- clean Si(001)-2×1, with its top layer of P, neutral Sn atom on Si's site, 2.36 nm² cell: r²SCAN+rVV10 change in the cell's outward dipole (with Sn in the second atomic layer, from the slab with Sn in the ninth atomic layer) 0.01 e Å, change in the cell's outward dipole (with Sn in the third atomic layer (between the dimer rows), from the slab with Sn in the ninth atomic layer) 0.02 e Å, change in the cell's outward dipole (with Sn in the fourth atomic layer (between the dimer rows), from the slab with Sn in the ninth atomic layer) 0.00 e Å, change in the cell's outward dipole (with Sn in the fourth atomic layer (under a dimer row), from the slab with Sn in the ninth atomic layer) 0.00 e Å, change in the cell's outward dipole (with Sn in the sixth atomic layer, from the slab with Sn in the ninth atomic layer) 0.01 e Å
- amorphous Al$_{2}$O$_{3}$ with 7.2 OH/nm², reaction O-H* + HfCl4 → O-HfCl3* + HCl at a full inhibitor layer of ethanol (bound by EtOH + OH* → C2H5O* + H2O; 5.4 per nm²), cell footprint 1.11 nm², gas pressure set to 10 Pa: transition-state theory on ωB97M-V//r²SCAN+rVV10 (remark: not checked against measurements; one patch of a glass that a learned potential made; the slab has a lower form; with estimated vibrations) base-10 logarithm of the unimolecular rate constant from the adsorbed state in s⁻¹ at 250 °C 4.1
- gaseous TiHCl3, name: trichlorohydridotitanium: ωB97M-V//ωB97X-D3(BJ) proportion of Ti 3d character in the extra electron's orbital in the optimised anion structure 80 %, proportion of Cl 3p character in the extra electron's orbital in the optimised anion structure 12 %, portion of the geometry-optimised anion's extra-electron orbital falling outside the shells occupied in the free atoms 8 %, root-mean-square (RMS) radius of the orbital occupied by the extra electron in the geometry-optimized anion 1.2 Å
- α-cristobalite SiO$_{2}$(101) with mixed OSiMe3/OH termination (2.4 and 2.4 nm⁻², respectively), etch step (*O)Si(CH3)3 + FNO(g) → (*O)SiF(CH3)2 + CH3(NO)(g) (FNO replacing CH3), 1.63 nm² surface cell: rev-vdW-DF2//r²SCAN+rVV10 (remark: not checked against measurements; a better way to the gas may need less; a structure isn't fully relaxed) ΔE$_{des}$ of the gaseous product 0.33 eV
- clean Si$_{0.25}$Ge$_{0.75}$(001)-(2×1), reaction GeH4(g) → GeH3* + H* (dissociative adsorption) at the two atoms of one dimer (bare Si and bare Si), 2.51 nm² surface cell: transition-state theory on r²SCAN+rVV10 (remark: this method missed its lab check on barriers; one random arrangement of the alloy) decadic logarithm of the rate per available site in 1/s, from the gas phase over the barrier, at 1 Torr and 300 °C 2.8, decadic logarithm of the rate per available site in 1/s, from the gas phase over the barrier, at 1 Torr and 400 °C 2.8, decadic logarithm of the rate per available site in 1/s, from the gas phase over the barrier, at 1 Torr and 500 °C 2.8, log₁₀ of the first-order rate constant for reaction from the adsorbed state, in s⁻¹, at 300 °C 9.5, log₁₀ of the first-order rate constant for reaction from the adsorbed state, in s⁻¹, at 400 °C 9.9, log₁₀ of the first-order rate constant for reaction from the adsorbed state, in s⁻¹, at 500 °C 10.1
- In-Ga-Zn oxide (amorphous, 2:2:1 metal atomic ratio), O atom (of a hydroxyl; neighbours Zn at 2.04 Å (which has 5 O), In at 2.23 Å (6 O), In at 2.38 Å (7 O); H at 0.970 Å; 0.97 Å from the defect) at interstitial H (charge +1; as a hydroxyl; nearest metals In at 2.5 Å, In at 2.7 Å, In at 2.7 Å, In at 2.7 Å and Zn at 2.7 Å): LAK on r²SCAN geometries (remark: such values missed their lab check; a learned potential made the glass; includes a lasting rearrangement of the glass) electric quadrupole coupling constant C_Q of the O-17 nucleus -7.19 MHz, EFG asymmetry parameter η 0.23
- underdense amorphous InGaZnO$_{4}$ of density 4.75 g/cm³, O atom (bonded to 2 Ga and 1 Zn; 3.00 Å from the defect) at interstitial H (charge +1; as a hydroxyl; nearest metals Ga at 2.4 Å, In at 2.6 Å, Zn at 2.8 Å, Ga at 3.2 Å and Zn at 3.3 Å): r2SCAN (remark: not checked against measurements; a learned potential made the glass; without the cell's charged background, about 0.2 eV higher per unit of positive charge; with the core hole its sign may differ) initial-state contribution to the O 1s binding energy shift from the average over O atoms in the defect-free film -0.18 eV, defect-induced initial-state shift in the O 1s binding energy of the same atom 0.32 eV
- transformation of CH$_{3}$C(O)OOH plus Si$_{2}$H$_{6}$ into CH$_{3}$COOH plus SiH$_{3}$(OSiH$_{3}$) under aqueous conditions, undissociated species, c = 1 mol/L, pure H2O as implicit solvent only: r²SCAN-D4/SMD//B3LYP-D4 (remark: checked against only a few measurements) change in Gibbs energy on reaction at 25 °C -483.1 kJ mol⁻¹
- solid Ga(C3H9Sb)Cl3 (C3H9Sb has SMILES [CH3][Sb]([CH3])[CH3]), crystal of discrete molecules packed in Pnma, primitive cell of 4 f.u.: rev-vdW-DF2 (remark: this method missed its lab check on differences between like compounds; probably too high, as the crystal has no thermal expansion or disorder; a very soft mode may overstate the entropy and pressure) entropy change on sublimation at 298 K and 1 bar 228 J/(mol K)
- gaseous GeCl2(OEt), name: dichloro(ethoxo)germanium: ωB97M-V//ωB97X-D3(BJ) proportion of Cl 3p character in the extra electron's orbital in the optimised anion structure 36 %, proportion of Ge 4s character in the extra electron's orbital in the optimised anion structure 28 %, proportion of Ge 4p character in the extra electron's orbital in the optimised anion structure 26 %, proportion of O 2p character in the extra electron's orbital in the optimised anion structure 4 %, root-mean-square (RMS) radius of the orbital occupied by the extra electron in the geometry-optimized anion 2.1 Å
- added chlorine atom in amorphous Ti$_{37}$Al$_{27}$C$_{36}$, avg. over cells, w/o ZPE: PBEsol on rescaled r²SCAN geometries (remark: not checked against measurements; for H in metallic glasses such barriers are mostly above the measured ones; a learned potential made the glass) permeation activation energy (per atom, referenced to gas-phase Cl$_{2}$) 1.59 eV
- Ir [Fm$\bar{3}$m, #225], open [11$\bar{2}$] step on the (111) surface, unreconstructed monatomic step, vicinal (354) surface, terrace width 10.8 Å, averaged over Ir atoms with coordination number 9 (cutoff 3.25 Å): PBEsol displacement u$_{⊥}$ from the bulk lattice site (normal to the vicinal plane, positive outwards) -0.07 Å, mean bond strain with respect to the bulk crystal -0.9 %, mean energy of the filled d states (E$_{F}$ set to zero) -3.21 eV
- (2×2)-O/Ru(0001) (0.25 ML, hcp hollow), C atom (bonded to 3 H and C) of intact adsorbed EtOH, adsorption density 0.99 nm⁻²: RPBE ΔSCF on r²SCAN+rVV10 geometries (remark: not checked against measurements; the hole is probably overscreened in this small cell) core-level C 1s binding-energy shift (relative to C bonded to 3 H and C in gaseous EtOH, after adding the adsorbate-free surface's work function) -0.54 eV
- amorphous Al2O3 between W(110) electrodes, O atom (bonded to 2 Al at 1.81 Å and 1 W at 2.12 Å; 2.1 Å into the amorphous Al2O3 from the electrode's outer plane) in a stack: LAK ΔSCF on r²SCAN geometries (remark: atoms' shifts narrowly missed their lab check; one small model of the interface; the stack has a lower, rebuilt form; the shift's zero is unsure by a few tenths of an eV) O 1s binding energy shift relative to the average in amorphous Al$_{2}$O$_{3}$ at 3 to 5.5 Å from the metal -1.63 eV
- clean Si(001) 2×1, reaction SbH3(g) → SbH2* + H* (dissociative adsorption) at the two atoms of one dimer (bare Si and bare Si), 2.36 nm² surface cell: r²SCAN+rVV10 transition-state interatomic distance of the Sb–Si bond made in the reaction 2.60 Å, transition-state interatomic distance of the H–Si bond made in the reaction 2.25 Å, R(Sb-H) in the transition-state geometry, bond broken 1.80 Å, lower bound on the imaginary frequency of the transition state 776 cm⁻¹
- loss of CN from gas-phase CF$_{3}$CN⁺ to form CF$_{3}$⁺, parent molecule: trifluoroacetonitrile: ωB97M-V//ωB97X-D3(BJ) (remark: not checked against measurements) D(0 K) 0.47 eV